Si-H cleavage by OH⁻(aq) in SiH(SiH3)2-H (cluster model for Si), explicit solvation by 4 further H2O, 1 mol dm⁻³ etchant, by an associative mechanism
functional: ωB97M-V/C-PCM//B3LYP-D4
remark: this method missed its lab check; in ωB97M-V/SMD it lies below a neighboring minimum, so is no barrier from that side
Gibbs free energy of TS3 (H transfer) relative to the separated reactants at 25 °C: 55.1 kJ/mol

the aqueous cleavage of the Si-O bond of SiF-O at a corner of the cage Si4O6, whose other corners bear H (a cluster model of SiO2) by H3PO4, 3 further explicit waters, etchant at 1 mol/L, associative path
functional: ωB97M-V/SMD//B3LYP-D4
remark: this method missed its lab check; in ωB97M-V/SMD it lies below a neighboring minimum, so is no barrier from that side
Gibbs free energy of TS3 (H transfer) relative to the separated reactants at 25 °C: 19.5 kJ/mol

aqueous Si(OH)F2-OSiH3 + HF2⁻ reaction (Si–O cleavage, SiO2 cluster model), explicit solvation by 4 further H2O, 1 mol dm⁻³ etchant, by an associative mechanism
functional: ωB97M-V/SMD//B3LYP-D4
remark: this method missed its lab check; in ωB97M-V/SMD it lies below a neighboring minimum, so is no barrier from that side
Gibbs free energy of TS3 (H transfer) relative to the separated reactants at 25 °C: -6.4 kJ/mol

aqueous cleavage of the Sn-O bond of Sn(CH3)(OH)2-OSn(OH)2CH3 (a cluster model of a tin-oxo resist) by HO2⁻ (keeping its O-O bond), extra explicit waters: 3, etchant: 1 M, path: new group binds to the metal first
functional: r²SCAN-D4/SMD//B3LYP-D4
remark: this method missed its lab check; no saddle was found, so a constrained structure stands in for it; includes the metal's uptake of water; the metal may hold too few waters; forms with a further bridge, which can be much lower, were left out
ΔG‡ for Sn-O bond cleavage via TS3 measured from the separated reactants at 25 °C: -20.4 kJ/mol

hydrolytic cleavage of the silicon–oxygen bond of the SiO2 model compound Si(OH)F2-OSiH3 by H3O⁺ in aqueous acid, explicit solvation by 3 further H2O, 1 mol dm⁻³ etchant, by an associative mechanism
functional: DLPNO-CCSD(T)/CBS//B3LYP-D4 plus ωB97M-V/SMD solvation
remark: this method missed its lab check; in ωB97M-V/SMD it lies below a neighboring minimum, so is no barrier from that side; probably too high, as the hydronium must stay beside the bond
Gibbs free energy of TS3 (H transfer) relative to the separated reactants at 25 °C: 78.0 kJ/mol

aqueous cleavage of the Si-O bond of Si(OH)2-O in the ring Si(OH)2O(Si(OH)2O)3 (a cluster model of SiO2) by HF2⁻, explicit solvation by 3 further H2O, 1 mol dm⁻³ etchant, by an associative mechanism
functional: ωB97M-V/C-PCM//B3LYP-D4
remark: this method missed its lab check; in ωB97M-V/SMD it lies below a neighboring minimum, so is no barrier from that side
Gibbs free energy of TS3 (H transfer) relative to the separated reactants at 25 °C: 15.2 kJ/mol
ΔG(TS4) vs. separated reactants (Si–O cleavage, 25 °C): 13.3 kJ/mol

the aqueous oxidation of the Si-H bond of Si(OH)3-H by peracetic acid, 3 further explicit waters, etchant at 1 mol/L, multistep oxidation
functional: ωB97M-V/SMD//B3LYP-D4
remark: this method missed its lab check; probably too high, as this functional overestimates saddles with a long O-O bond
Gibbs energy of the third transition state relative to the separated reactants (H-O forms, Si-H breaks, O-O breaks and 2 H transfers, 25 °C): 103.0 kJ/mol

the aqueous cleavage of the Si-N bond of Si(NHSiH3)(NH2)2-NHSiH3 (a cluster model of silicon nitride) by HF2⁻, 3 further explicit waters, etchant at 1 mol/L, associative path
functional: ωB97M-V/C-PCM//B3LYP-D4
remark: this method missed its lab check; in ωB97M-V/SMD it lies below a neighboring minimum, so is no barrier from that side
Gibbs free energy of TS3 (H transfer) relative to the separated reactants at 25 °C: 48.6 kJ/mol